Simulation summary

GGA-PBEsol run on Al₂NP (space group #156), -1% biaxial strain in the (0001) plane finished: atomic volume = 14.8 Å3/atom
GGA-PBE run on CaAg₂ZrTe₄ (space group #35) finished: crystal density = 6.142 g cm⁻³, average nearest-neighbor distance ⟨dNN⟩ = 2.884 Å, unit cell dimension a = 9.630 Å, lattice constant b = 9.993 Å, cell length c = 4.818 Å, mean bond length between the Ca site and its 10 nearest neighbours = 3.332 Å
MACE-MPA-0+D3(BJ) (machine-learned potential) run on InAlSb2 (space group P-4m2), at 8 GPa finished: atomic volume = 28.2 Å3/atom
rev-vdW-DF2 run on α-SeBr, +1.6% biaxial strain in the (010) plane, other dimensions held finished: calculated lowest direct bandgap = 1.327 eV
GGA-PBE run on cubic perovskite BiFeO₃ (remark: doubtful: it includes the strain energy of another functional's geometry) finished: total energy with respect to the R3c structure = 102.8 meV per atom
GFN1-xTB (tight binding) run on 8H-SiC, -1.5% biaxial strain in the (0001) plane finished: effective mass of electrons = 0.54 m0; vs experiment: unstrained SiC (phase not stated): electron mass = 0.6 m_e (mean value)
PET-MAD-S 1.6 (machine-learned potential) run on NbO₂ (space group #141), -0.5% uniaxial strain along [110] finished: strain energy per atom = 0.199 meV per atom, uniaxial normal stress (compression negative) = -1.091 GPa
r²SCAN run on TiReS₂Se₂ (space group #187) (remark: doubtful: it includes the strain energy of another functional's geometry) finished: ΔHf = -0.76 eV/atom
GGA-PBE run on AgCrS₂ (space group #160) finished: magnetization M = 0.75 μB per atom
GGA-PBE run on FePtNi₂ (space group #25) finished: ΔHf = -0.16 eV/atom
GGA-PBE run on Fe₅Co₂ (space group #69) finished: calculated E_gap = 0.00 eV
GGA-PBE run on La₂TiScO₆ (space group #123) (remark: doubtful: it includes the strain energy of another functional's geometry) finished: ΔHf = -3.20 eV/atom
LDA run on Bi₇As₃ (space group #8), -1% biaxial strain in the (010) plane finished: strain energy per atom = 1.580 meV per atom, mean biaxial stress (tension positive) = -0.817 GPa
r²SCAN run on Cd₂Ni₂OF₆ (space group #227) finished: magnetization M = 0.00 μB per atom
MACE-MPA-0 (machine-learned potential) run on CsInOS (space group #25) finished: atomic volume = 28.2 Å3/atom
MACE-MPA-0 (machine-learned potential) run on TiCo₆Ge₆ (space group #191), -1.5% biaxial strain in the (0001) plane finished: strain energy per atom = 7.005 meV per atom, mean biaxial stress (tension positive) = -5.848 GPa